Simulation summary

With PBEsol, we obtain for Ba2IrO4 in #139 (constrained to the Sr2IrO4 lattice) a density of electronic states g(E) within roughly 0.2 eV on either side of the Fermi level of 0.436 states/eV per atom, a Hill-averaged shear modulus GH of 63.20 GPa, a polycrystalline Young's modulus (Hill) of 172.5 GPa, a C11 of 349.1 GPa, a C12 of 169.2 GPa and a C13 of 116.5 GPa. Calculations on Pd2Pt4Ge3 in #38 (uniaxially strained by -1% along [010]) with PBEsol yield a density of electronic states g(E) within roughly 0.2 eV on either side of the Fermi level of 0.225 states/eV per atom, an energy relative to the unstrained structure of 0.429 meV atom⁻¹ and a uniaxial stress σ (positive in tension) of -1.007 GPa. With LDA, we obtain for UFe2Ge2 in I4/mmm (+2% uniaxial strain along [001]) a density of electronic states g(E) within roughly 0.2 eV on either side of the Fermi level of 1.567 states/eV per atom, a spin polarization near the Fermi level of 48.55 % and a maximum atom-resolved spin moment of 1.185 Bohr magnetons. Calculations on WZnAl2 in #119 with HSE06 yield a density of electronic states g(E) within roughly 0.2 eV on either side of the Fermi level of 0.074 states/eV per atom. With LAK, we obtain for Nb2MoN3 in I4/mmm a density of electronic states g(E) within roughly 0.2 eV on either side of the Fermi level of 0.521 states/eV per atom. Calculations on Nb4AlGa in #65 with r²SCAN yield a density of electronic states g(E) within roughly 0.2 eV on either side of the Fermi level of 0.980 states/eV per atom. Calculations on Mn5CoNi in #160 ((0001)-plane biaxial strain: -1%) with r²SCAN yield a density of electronic states g(E) within roughly 0.2 eV on either side of the Fermi level of 1.328 states/eV per atom, an energy relative to the unstrained structure of 4.169 meV atom⁻¹ and an average in-plane normal stress (+ tensile, − compressive) of -6.807 GPa. With PBEsol, we obtain for Ba2Ag4In3Ga in P-4m2 (+1% uniaxial strain along [110]) a density of electronic states g(E) within roughly 0.2 eV on either side of the Fermi level of 0.675 states/eV per atom, an energy relative to the unstrained structure of 0.123 meV atom⁻¹ and a uniaxial stress σ (positive in tension) of 0.214 GPa. Calculations on V8Au in I4/mmm (-1% uniaxial strain along [001]) with PBEsol yield a density of electronic states g(E) within roughly 0.2 eV on either side of the Fermi level of 0.983 states/eV per atom, an energy relative to the unstrained structure of 0.869 meV atom⁻¹ and a uniaxial stress σ (positive in tension) of -2.067 GPa. Calculations on La3Zn2N3P2 in #139 with HSE06 yield a density of electronic states g(E) within roughly 0.2 eV on either side of the Fermi level of 0.295 states/eV per atom. With r²SCAN, we obtain for La6GePb2 in #38 (constrained to the La6GeSb2 lattice) a density of electronic states g(E) within roughly 0.2 eV on either side of the Fermi level of 0.810 states/eV per atom. With r²SCAN, we obtain for TiGa7 in #225 ((001) biaxial strain, ε∥ = +1%, ε⊥ = 0) a density of electronic states g(E) within roughly 0.2 eV on either side of the Fermi level of 0.509 states/eV per atom, an energy relative to the unstrained structure of 1.861 meV atom⁻¹ and an average in-plane normal stress (+ tensile, − compressive) of 1.721 GPa. Calculations on chromium monocarbide in #63 with r2SCAN-L yield a density of electronic states g(E) within roughly 0.2 eV on either side of the Fermi level of 0.591 states/eV per atom and a mean carrier speed at the Fermi energy of 3.543 10⁵ m/s. Calculations on Ir8Si in #139 with MN15-L yield a density of electronic states g(E) within roughly 0.2 eV on either side of the Fermi level of 1.129 states/eV per atom. With SG4, we obtain for Hf4Mo in R-3m a density of electronic states g(E) within roughly 0.2 eV on either side of the Fermi level of 0.874 states/eV per atom, a Hill-averaged shear modulus GH of 51.03 GPa, a polycrystalline Young's modulus (Hill) of 135.2 GPa, a C11 of 199.0 GPa, a C12 of 90.12 GPa and a C13 of 84.83 GPa. With PBEsol, we obtain for double perovskite BaNdMn2O6 a density of electronic states g(E) within roughly 0.2 eV on either side of the Fermi level of 0.978 states/eV per atom, a spin polarization near the Fermi level of 92.45 % and a maximum atom-resolved spin moment of 3.114 Bohr magnetons. With AM05+SOC, we obtain for Fe3GaSn2 in #191 (remark: not the ground state) a density of electronic states g(E) within roughly 0.2 eV on either side of the Fermi level of 0.541 states/eV per atom, a maximum atom-resolved spin moment of 1.800 Bohr magnetons and a maximum absolute local orbital moment of 0.068 Bohr magnetons. Calculations on KTiTe2 in #160 with TM yield a density of electronic states g(E) within roughly 0.2 eV on either side of the Fermi level of 0.477 states/eV per atom, a mean carrier speed at the Fermi energy of 1.383 10⁵ m/s, a spin polarization near the Fermi level of 89.42 % and a maximum atom-resolved spin moment of 0.843 Bohr magnetons. With MS0, we obtain for MoSnPtS6 in #156 a density of electronic states g(E) within roughly 0.2 eV on either side of the Fermi level of 0.168 states/eV per atom. Calculations on Sc3Pd2Al3Ga in #174 with TM yield a density of electronic states g(E) within roughly 0.2 eV on either side of the Fermi level of 0.569 states/eV per atom. Calculations on TaPd2Ni in #139 with HISS yield a density of electronic states g(E) within roughly 0.2 eV on either side of the Fermi level of 0.265 states/eV per atom, a mean carrier speed at the Fermi energy of 6.778 10⁵ m/s, a Hill-averaged shear modulus GH of 103.8 GPa, a polycrystalline Young's modulus (Hill) of 272.8 GPa, a C11 of 331.2 GPa and a C12 of 217.8 GPa. Calculations on Pb4N2BrI in #166 with r²SCAN yield a density of electronic states g(E) within roughly 0.2 eV on either side of the Fermi level of 0.094 states/eV per atom. Calculations on LaRuPbSi in #11 (uniaxial [010] strain of +2%, laterally clamped) with HSE06 yield a density of electronic states g(E) within roughly 0.2 eV on either side of the Fermi level of 0.292 states/eV per atom, an energy relative to the unstrained structure of 4.523 meV atom⁻¹ and a uniaxial stress σ (positive in tension) of 3.360 GPa. Calculations on SrAg2Si2 in #139 with r2SCAN+D3(BJ) yield a density of electronic states g(E) within roughly 0.2 eV on either side of the Fermi level of 0.286 states/eV per atom. Calculations on NiRu6Al in P4/mmm with r²SCAN yield a density of electronic states g(E) within roughly 0.2 eV on either side of the Fermi level of 1.200 states/eV per atom, a Hill-averaged shear modulus GH of 122.4 GPa, a polycrystalline Young's modulus (Hill) of 321.0 GPa, a C11 of 395.8 GPa, a C12 of 237.2 GPa and a C13 of 221.3 GPa. Calculations on Y2Pd3ZnSi4 in #115 ((001)-plane biaxial strain: -2%) with r2SCAN+D3(BJ) yield a density of electronic states g(E) within roughly 0.2 eV on either side of the Fermi level of 0.281 states/eV per atom and an average in-plane normal stress (+ tensile, − compressive) of -1.424 GPa. Calculations on SnWSe4 in #10 with revTPSS yield a density of electronic states g(E) within roughly 0.2 eV on either side of the Fermi level of 0.366 states/eV per atom. Calculations on NiCu in #5 with PBEsol yield a density of electronic states g(E) within roughly 0.2 eV on either side of the Fermi level of 1.119 states/eV per atom and a maximum atom-resolved spin moment of 0.221 Bohr magnetons. With revTPSS, we obtain for Hf2VPb in #123 a density of electronic states g(E) within roughly 0.2 eV on either side of the Fermi level of 0.796 states/eV per atom and a mean carrier speed at the Fermi energy of 3.208 10⁵ m/s. Calculations on Mn2Se3 in #167 with PBEsol yield a density of electronic states g(E) within roughly 0.2 eV on either side of the Fermi level of 0.629 states/eV per atom and a maximum atom-resolved spin moment of 2.647 Bohr magnetons. With r²SCAN, we obtain for Ti4InGa in #12 (remark: doubtful: the average over energy may be far from the value at the Fermi level itself, and can even change the other way) a density of electronic states g(E) within roughly 0.2 eV on either side of the Fermi level of 0.753 states/eV per atom. With HSE06, we obtain for Co2Al3 in #164 (constrained to the Co2Ga3 lattice) a density of electronic states g(E) within roughly 0.2 eV on either side of the Fermi level of 0.507 states/eV per atom.